Computed values

| formula | symmetry | case | measured | method | remark | energy of formation [eV per atom] |
|---|---|---|---|---|---|---|
| ScInGa2O6 | Cm, monoclinic | - | - | WC | doubtful: it includes the strain energy of another functional's geometry | -2.14 |
| MgSnO2 | P2_1/m, monoclinic | - | - | MACE-MPA-0 (machine-learned potential) | doubtful: it includes the strain energy of another functional's geometry | -1.94 |
| PtPd2NiSi4 | Pm, monoclinic | - | - | DFT (LDA) | doubtful: it includes the strain energy of another functional's geometry | -0.63 |
| Cs4Sn3S3 | Fmm2, orthorhombic | - | - | optB88-vdW | doubtful: it includes the strain energy of another functional's geometry | -0.74 |
| AlFeO3 | R3c, rhombohedral | - | - | DFT-PBEsol | not the ground state | -2.11 |
| YScAl2O6 | P-3m1 | - | - | DFT-PBEsol | - | -3.35 |
| MgCdZn6S8 | P-42m, tetragonal | - | - | revPBE | doubtful: it includes the strain energy of another functional's geometry | -0.82 |
| Hf2ZrTiS8 | I-42m, tetragonal | - | - | DFT-PBE | - | -1.31 |
| eta2-AlCu | - | relaxed from P-1 | formation enthalpy -9.8 kcal/mol (298 K) | MACE-MPA-0 (machine-learned potential) | - | -0.21 |
| GeBi2S2Te2 | I-4m2 | - | - | DFT-PBE | doubtful: it includes the strain energy of another functional's geometry | -0.01 |
| Sc3GaO6 | R32 | R32 order with 38% unlike pairs | - | vdW-DF-cx | doubtful: it includes the strain energy of another functional's geometry | -3.34 |
| Y2Lu5GaN8 | P4/mmm, tetragonal | - | - | DFT-PBEsol | - | -1.62 |
| ordered InP0.5As0.5 | P3m1, trigonal | - | - | PBEsol+D3(BJ) | - | -0.13 |
| Ga3P2As | P3m1, trigonal | - | - | DFT (LDA) | - | -0.37 |
| Re3MoS5Se3 | Pm, monoclinic | - | - | MACE-MPA-0 (machine-learned potential) | doubtful: it includes the strain energy of another functional's geometry | -0.43 |
| Cr3MnGaIn | P4mm | - | - | DFT-PBEsol | - | 0.08 |